Simulation summary

According to GLLB-SC, ScGe₂SbSe₅ (space group P3m1, no. 156) (remark: doubtful) has an average electron effective mass of 0.35 m₀. At the PBE level, KLaZr2O6 (space group Pmma) (+1.5% biaxial strain in the (001) plane) shows a V/N of 14.5 Å^3/atom.